Task: estimate the r²SCAN+rVV10 result for substitutional W on the Hf site near the interface of amorphous HfO$_{2}$ on monolayer WSe$_{2}$ (2.7 Å into the amorphous HfO2 from interface 1, at a site bonded to 7 O) (remark: one site in one model; shallow levels aren't counted).
Answer: thermodynamically stable charge state for a Fermi energy at the VBM of single-layer WSe$_{2}$ 2 e and stable charge state with the Fermi level at the conduction band minimum of monolayer WSe$_{2}$ 0.00 e

Task: estimate the r²SCAN+rVV10 result for a Se vacancy with added 2 F near the interface of amorphous Al2O3 on monolayer WSe2 (1.6 Å into the monolayer WSe2 from interface 1) (remark: one site in one model; shallow levels aren't counted; the passivant doesn't stay bonded at the defect; includes a wider rearrangement of the stack).
Answer: thermodynamically stable charge state for a Fermi energy at the VBM of single-layer WSe$_{2}$ 0.00 e and stable charge state with the Fermi level at the conduction band minimum of monolayer WSe$_{2}$ -3 e